{"formula": "Co at the Σ7 (321)[-111] symmetric tilt grain boundary in fcc Cu", "case": "substituting for Cu, 4.18 solute atoms per nm²", "xc": "PBEsol + Landauer transport", "remark": "the same calculation in r2SCAN missed its lab check on pure metals' clean boundaries; the solute hardly binds there; the solute's site lies off the boundary plane; the functionals differ widely on the added resistance; what a magnetic solute adds depends strongly on the functional; may not be converged", "RA_↑ [fΩ m²]": 0.440, "specific resistance of the spin-down channel [fΩ m²]": 1.78}
{"formula": "m-ZrO2(-111) fluorinated to 18.0 F per nm²", "case": "reaction Zr(Me2amd)2* + F* + H(Me2amd)(g) → Zr(Me2amd)3* + HF(g) (Me2amd = N,N'-dimethylacetamidinate) at a top Zr atom (originally bonded to 6 F; already out on the surface, 6.4 Å from its lattice site), in a rebuilt form of the surface, 1.33 nm² cell", "xc": "ωB97M-V//r2SCAN+rVV10", "remark": "not checked against measurements; includes a rearrangement of the surface; the surface has many rebuilt forms, and lower ones may exist; the surface is metastable, as it has a lower form", "ligand-uptake reaction energy [eV]": 0.35}
{"formula": "TiSi2", "sg": "No. 63", "case": "oxygen interstitial", "xc": "r²SCAN", "remark": "not checked against measurements", "formation energy relative to the most stable O site in the extreme Ti-rich limit, where a native defect has zero formation energy [eV]": 1.07, "formation energy relative to the most stable O site in the extreme Si-rich limit, where a native defect has zero formation energy [eV]": 1.02, "E_f − E_f,min for O sites at mid-range chemical potentials [eV]": 0.46}
{"formula": "CH3C(CH2)CH3 on Al/Ru-terminated RuAl(110)", "xc": "optB88-vdW//rev-vdW-DF2", "remark": "the same calculation in rev-vdW-DF2 missed its lab check on binding energies", "ΔG of adsorption at 200 °C and a pressure of 10 Pa, harmonic adsorbate model [eV]": 0.09, "ΔG of adsorption at 300 °C and a pressure of 10 Pa, harmonic adsorbate model [eV]": 0.37, "ΔG of adsorption at 400 °C and a pressure of 10 Pa, harmonic adsorbate model [eV]": 0.63}